Simulation summary

HSE06+D3(BJ) gives MgTl2Se4 (R-3m, rhombohedral) a theoretical band gap Eg of 0.66 eV.